formula & symmetry & case & method & result \\
\hline
triclinic TaNb$_5$AsP$_5$ & P1 & neutral phosphorus vacancy defect (site 2 of 5), calculated in a cell of 48 atoms & HSE06 & calculated highest occupied to lowest unoccupied eigenvalue gap 0.000 eV \\
rhombohedral Br6 K2 La1 Rb1 & R3 & point defect Y_La, site fraction 1/4 & r²SCAN & cell length a 8.183 Å; c-axis lattice parameter 21.34 Å; average nearest-neighbor distance at the 6-coordinate dopant site 2.815 Å; ΔV$_{atom}$/V$_{atom}$ -1.207 % \\